Calculated properties

compound	symmetry	functional	result
tetragonal TaMn$_{3}$Ni$_{12}$	P4/mmm	r²SCAN	maximum ρλ over the transport axes 22.7 ×10⁻¹⁶ Ω m²; spin polarization of the current 18 %
tetragonal Ba$_{2}$YO$_{3}$F	P4/nmm	r2SCAN shifted to the HSE06 gap	ordinary refractive index at 589 nm 1.85; index of refraction along c at a wavelength of 589 nm 1.87
monoclinic NaTl$_{2}$InBr$_{4}$	P2/m	r2SCAN+rVV10	V/N 33.3 Å^3/atom
Eu(NH3)2Cl2	C2/m	r2SCAN+rVV10	magnitude of the N quadrupole coupling constant 3.51 MHz; highest N NQR frequency 2.67 MHz; chlorine electric field gradient (V$_{zz}$) -1.78 ×10²¹ V/m²; asymmetry parameter η of the Cl EFG tensor 0.27; magnitude of the Cl quadrupole coupling constant 3.51 MHz; highest Cl NQR frequency 1.78 MHz
rhombohedral RhGeTe$_{3}$	R$\bar{3}$	r2SCAN+rVV10	elastic modulus c$_{11}$ 125 GPa; elastic modulus c$_{12}$ 38.7 GPa; elastic modulus c$_{13}$ 18.1 GPa; elastic modulus c$_{33}$ 28.4 GPa; elastic modulus c$_{44}$ 9.6 GPa; elastic modulus c$_{14}$ -0.5 GPa
La2Cu2AsO2Te	P4mm	r²SCAN	width of the photon-energy range with hyperbolic dispersion 0.57 eV; absorptive part ε$_{2}$ of the interband dielectric function averaged from 800 to 2500 nm 6.2
rhombohedral Ca$_{3}$Nb$_{4}$O$_{12}$F$_{2}$	R$\bar{3}$m	r2SCAN + spin-orbit coupling	energy separation of the spin-split valence bands 0.00 meV; valence-band linear Rashba/Dresselhaus spin-splitting coefficient 0.00 eV Å; energy separation of the spin-split conduction bands 0.00 meV; conduction-band spin-splitting constant α 0.00 eV Å
orthorhombic TcI$_{2}$F$_{2}$	Immm	r2SCAN+rVV10	V/N 23.1 Å^3/atom
C9H14N2O2S	P-1	r2SCAN+rVV10	shortest H–N distance 1.02 Å; shortest C–H distance 1.09 Å; shortest C–O distance 1.23 Å; shortest C–N distance 1.33 Å; shortest C–C bond length 1.36 Å; shortest C–S distance 1.69 Å
LaTeS	P4/nmm	r2SCAN+rVV10	average Bader volume of La 21.6 Å3; average Bader volume of Te 29.8 Å3; average Bader volume of S 29.6 Å3
hexagonal Zr$_{6}$CrBi$_{2}$	P$\bar{6}$2m	r²SCAN	average Bader volume of Zr 19.3 Å3; average Bader volume of Cr 23.6 Å3; average Bader volume of Bi 33.1 Å3
monoclinic Tl$_{3}$LaSb$_{2}$Se$_{6}$	C2/m	r2SCAN+rVV10	V/N 29.4 Å^3/atom